{"formula": "monoclinic zirconia", "case": "La_Zr-V_O pair, charge -1, on the O site with 3 Zr at 2.05 to 2.16 Å, atom: Zr with 6 O at 2.10 to 2.36 Å, 2.0 Å from the defect", "xc": "r2SCAN meta-GGA", "remark": "the vacancy's electrons may be shared out unevenly", "net Bader charge on Zr in the ground state [e]": 2.10, "change in Zr Bader charge relative to the perfect crystal [e]": -0.56}